Simulation summary

We ran r2SCAN + T-matrix and Boltzmann transport on substitutional potassium on the carbon site (KC) in 4H-SiC (4H, C(h) site, charge state +1, 2 unpaired electrons, free-carrier scattering neglected, directionally averaged) (remark: this method missed its lab check on dopants that give free carriers; the defect's scattering is probably a little low; leaves out scattering by the defect's spin or reorientation) and found that its concentration of defects at which the phonon thermal conductivity at 300 K falls by 10% is 2e+18 per cm³ and its concentration of defects at which the phonon thermal conductivity at 300 K falls by 50% is 5.3e+19 per cm³.